Calculated properties

## NaMg2AlS4 (I-42m), +1.2% (100) biaxial strain
DFT (r2SCAN) results
energy relative to the unstrained structure: 1.290 meV/atom
mean in-plane stress σ_∥ (positive = tensile): 0.750 GPa